DFT results

gaseous Fe(CO)4(PMe3)⁻, doublet, in loosely held pieces, anion of: tetracarbonyl(trimethylphosphine)iron; ωB97X-D3(BJ); shortest Fe–C interatomic distance 1.773 angstrom; Fe–P interatomic distance 5.054 angstrom